| compound | symmetry | case | functional | result |
|---|---|---|---|---|
| Cu2MnSiS4 | I-42m | Al substituting for Si, 1 in 5 | HSE06 | theoretical largest spacing between adjacent energy levels near the Fermi level 2.328 eV; theoretical E_LUMO − E_HOMO 0.000 eV; net spin magnetisation per cell 24 μB; maximum spin magnetic moment on a single atom 4.460 μB |
| Li2PbGeCl6 | R3 | Sb substituting for Ge, 1 in 4 | PBEsol | net spin magnetisation per cell 1 μB; maximum spin magnetic moment on a single atom 0.342 μB |
| Cr3Si-type Mo3Pt | - | - | PBEsol+DMFT | largest local d moment surviving at long times in the paramagnet 0.124 μB; maximum equal-time d-shell moment 1.779 μB |
| iron iridium oxide (FeIrO4) | I4_1md | - | r2SCAN+rVV10 | density of states within about 0.4 eV of the Fermi energy 0.410 states/eV per atom; spin polarization around the Fermi energy 27.45 %; maximum spin magnetic moment on a single atom 3.836 μB |